Calculated properties

the reactant complex of the gas-phase protolysis ScCp2Cl + CH3CH2OH → Sc(CH3CH2O)Cp2 + HCl (multiplicity: singlet) was studied in PBE0-D3(BJ)//ωB97X-D3(BJ) (remark: not checked against measurements), where its enthalpy at 298 K relative to the separated reactants equals -78.1 kJ/mol. cobalt (P63/mmc, hexagonal) ([2-1-13] tensile deformation with full transverse and shear relaxation) was studied in DFT (PBEsol) (remark: past the first instability in PBEsol), where its strain energy (at 8.8% tensile strain) equals 62.3 meV/atom, its strain energy (at 10% tensile strain) equals 77.3 meV/atom, its strain energy (at 10.6% tensile strain) equals 85.2 meV/atom, its strain energy (at 11.2% tensile strain) equals 92.7 meV/atom, its strain energy (at 11.9% tensile strain) equals 100.1 meV/atom and its strain energy (at 12.5% tensile strain) equals 107.3 meV/atom. Within rev-vdW-DF2//r2SCAN+rVV10, the ligand transfer F* + WCl6 → Cl* + WFCl5, which hands Cl to a top Li atom (originally bonded to 5 F) on (100) surface of LiF (in-plane supercell area: 1.18 nm2) (remark: not checked against measurements) is found to have an adsorption energy before reaction (negative if bound) of -0.33 eV, a reaction energy (from the separated reactants to the separated products) of 0.17 eV, a reaction energy (from the separated reactants to the adsorbed products, before desorption) of -0.25 eV and a desorption energy of the gaseous product of 0.41 eV. Within transition-state theory on RPBE//r2SCAN+rVV10, the reaction CH3* + H* → CH4(g) (recombinative desorption) at two top atoms that face each other across a trough (In-CH3 and As-H) on otherwise uncovered (110) surface of InAs (1.57 nm² simulation cell) (remark: r2SCAN+rVV10 missed its lab check on barriers) is found to have a log10 of the rate constant of crossing the barrier in s⁻¹ (400 °C) of 4.8, a log10 of the rate constant of crossing the barrier in s⁻¹ (550 °C) of 6.1 and a log10 of the rate constant of crossing the barrier in s⁻¹ (700 °C) of 7.0. Within hybrid DFT (HSE06), B(i) in ordered Mg0.125Zn0.875Se (F-43m, cubic) (atomically ordered alloy) (remark: a lower state may be missing; the guest may have taken a host atom's site; the host's gap may be too narrow; this method missed its lab check) is found to have a transition level above valence band (+3/+1) of 1.08 eV and a transition level below conduction band (+3/+1) of 1.41 eV. Within G0W0@ωB97X-D3(BJ)//ωB97X-D3(BJ), gaseous Si(OMe)(OEt) (name: ethoxo(methoxo)silicon) is found to have a binding energy of occupied level 13 (counted from the highest, with levels of like energy grouped) of 17.7 eV. The reaction Al-O + HBr → Al-Br + H-O of one molecule with one Al-O bond in amorphous Al3O3N (at one 1.84 Å bond picked as typical, with the attacked Al bonded to 4 O and 1 N, and the leaving O to 3 Al at angles of 95° and 122° to the bond) was studied in r2SCAN on r2SCAN+rVV10 geometries (remark: the same calculation in r2SCAN+rVV10 missed its lab check on reaction energies; a learned potential made the glass; other bonds change too; the search is unsure in glasses with a metal; the attacked bond doesn't fully break), where its reaction energy (from the free gas and the empty glass, negative if favourable) equals 3.83 eV. Within PBEsol on rescaled r2SCAN geometries, a free-standing 0.98 nm diameter [2-1-10] nanowire of Pd2Al3 (P-3m1) (20 atoms per repeat, as Al12Pd8) (remark: this method missed its lab check on elements' work functions) is found to have a work function of 4.22 eV.